When anatase-type ZrO<sub>2</sub> (space group I4<sub>1</sub>/amd) is calculated with r²SCAN, the B/G ratio is 4.68, the P-wave velocity V<sub>P</sub> is 7.08 km/s, the v<sub>t</sub> is 2.88 km/s, the average sound velocity is 3.27 km/s, the Debye temperature θ<sub>D</sub> is 400 K and the theoretical minimum κ<sub>L</sub> is 1.2 W/(m·K). In the lab, ZrO2 (phase not stated) shows a longitudinal speed of sound of 7020 m/s (ceramic, sample density 5.70 g/cm3) and a transverse speed of sound of 3660 m/s (ceramic, sample density 5.70 g/cm3).